First-principles data

DD-RSH-CAM gives fluorine incorporated on the oxygen sublattice (F_O) in cubic perovskite TiSrO3 a nearest-neighbour F–Ti distance, charge state +1 of 2.11 Å and a magnitude of the F displacement from its lattice site for defect charge +1 of 0.01 Å.
r2SCAN meta-GGA predicts that fluorine in an interstitial position (F_i) in TiZrPb2O6 [R3m, no. 160] has a nearest-neighbour F–Ti distance, charge state -1 of 2.19 Å.
r2SCAN meta-GGA predicts that interstitial F in anatase TiO2 [I41/amd] (remark: the guest may have taken a host atom's site) has a nearest-neighbour F–Ti distance, charge state +2 of 2.06 Å and a nearest-neighbour F–Ti distance, charge state +1 of 2.05 Å.